Q: What does GGA-PBEsol give for In4Bi3Se in I-42m?
A: The density of states within about 0.4 eV of the Fermi level is 0.270 states/eV per atom, the shear modulus (Hill average) is 9.56 GPa, the Young's modulus (Hill average) is 26.33 GPa, the elastic constant C11 is 46.22 GPa, the elastic constant C12 is 31.48 GPa and the elastic constant C13 is 30.52 GPa.

Q: What does r²SCAN give for CaAg2Se4 in I41/a (remark: doubtful: the average over energy may be far from the value at the Fermi level itself, and can even change the other way)?
A: The density of states within about 0.4 eV of the Fermi level is 0.286 states/eV per atom.

Q: What does r2SCAN+SOC give for In4PAs3 in C2/m?
A: The density of states within about 0.4 eV of the Fermi level is 0.459 states/eV per atom.

Q: What does BEEF-vdW give for Ca3Y2ScPt6 in C2?
A: The density of states within about 0.4 eV of the Fermi level is 0.502 states/eV per atom and the energy of mixing from CaYPt2 and CaScPt2 in the Amm2 structure is 2.761 meV/atom.

Task: estimate the HSE12s result for Ti4Ta3VMn2 in Amm2 (remark: doubtful: it relaxed to a cell whose proportions differ from the given one's by over 8%).
Answer: density of states within about 0.4 eV of the Fermi level 0.706 states/eV per atom and energy of mixing from Ti2V2Mn and Ti2Ta2Mn in the I4/mmm structure 47.32 meV/atom

Task: estimate the GGA-PBEsol result for La2AsTe in C2/m.
Answer: density of states within about 0.4 eV of the Fermi level 0.442 states/eV per atom

Q: What does GGA-PBEsol give for Pt2Cu3Ag3 in Fmmm?
A: The density of states within about 0.4 eV of the Fermi level is 0.384 states/eV per atom, the shear modulus (Hill average) is 51.56 GPa, the Young's modulus (Hill average) is 140.7 GPa, the highest zone-centre vibration of the computed cell is 249.7 cm⁻¹, the Poisson's ratio (Hill average) is 0.364 and the longitudinal speed of sound in a polycrystal is 4.285 km/s.

Task: estimate the r2SCAN+rVV10 result for Ca8CoPt in Fm-3m.
Answer: density of states within about 0.4 eV of the Fermi level 0.687 states/eV per atom

Task: estimate the HSE result for InAuCu2Sn8 in I4/mmm.
Answer: density of states within about 0.4 eV of the Fermi level 0.380 states/eV per atom

Task: estimate the MGGAC result for Ta2NbWO6 in R3.
Answer: density of states within about 0.4 eV of the Fermi level 0.571 states/eV per atom

Q: What does r2SCAN+D4 give for Sr5CaAg4Zn2 in C2/m (at 8 GPa)?
A: The density of states within about 0.4 eV of the Fermi level is 0.641 states/eV per atom.

Task: estimate the HSE result for Nb2MoW in Imm2.
Answer: density of states within about 0.4 eV of the Fermi level 0.609 states/eV per atom and energy of mixing from NbW and NbMo in the Fd-3m structure -0.502 meV/atom